Calculated properties

O vacancy with added NH near the interface of amorphous HfO$_{2}$ on amorphous In$_{2}$O$_{3}$, 0.6 angstroms inside the In$_{2}$O$_{3}$ (amorphous) from interface 1
functional: HSE06 hybrid DFT
remark: one site in one model; the passivant doesn't stay bonded at the defect; the defect moves or rebonds away from this site; this method missed its lab check
isotropic N-14 hyperfine coupling of the atom with the most spin (charge state +5): 40.9 MHz

an O vacancy with 2 N in place of 2 O beside it near the interface of amorphous SiO2 on amorphous InGaZnO4, 0.3 Å into the amorphous SiO2 from interface 1
functional: HSE06 hybrid DFT
remark: one site in one model; involves a charge at which two N have bonded as N2 or its anion; this method missed its lab check
isotropic N-14 hyperfine coupling of the atom with the most spin (charge state +5): 29.2 MHz

an Al vacancy near the interface of Si3N4 on the polar faces of Al0.25Ga0.75N, 3.9 Å into the Al0.25Ga0.75N from interface 2, the N face, (000-1), of Al0.25Ga0.75N against Si3N4, at a site bonded to 4 N
functional: HSE06 hybrid DFT
remark: one site in one model; the defect moves or rebonds away from this site; this method missed its lab check
isotropic N-14 hyperfine coupling of the atom with the most spin (charge state +2): 53.2 MHz

Ga vacancy with added 2 H near the interface of SiO2 on the polar faces of GaN, 3.3 Å into the GaN from its (0001) gallium-face interface with SiO$_{2}$ (interface 1)
functional: HSE06 hybrid DFT
remark: one site in one model; this method missed its lab check
isotropic N-14 hyperfine coupling of the atom with the most spin (charge state 0): 31.6 MHz

N_O-H complex near the amorphous Al$_{2}$O$_{3}$/bixbyite In$_{2}$O$_{3}$(001) interface, site in bixbyite In$_{2}$O$_{3}$, depth 7.2 Å, origin at interface 1
functional: HSE06 hybrid DFT
remark: one site in one model; the passivant doesn't stay bonded at the defect; its depth differs with its charge; this method missed its lab check
isotropic N-14 hyperfine coupling of the atom with the most spin (charge state +5): 44.2 MHz

near-interface C dangling bond (Si3 backbonds) + NH$_{2}$, SiO$_{2}$ on polar 4H-SiC, 1.0 Å from the SiO$_{2}$/4H-SiC(000$\bar{1}$) C-face interface (interface 2), on the 4H-SiC side
functional: HSE06 hybrid DFT
remark: one site in one model; its depth differs with its charge; this method missed its lab check
isotropic N-14 hyperfine coupling of the atom with the most spin (charge state +1): 25.4 MHz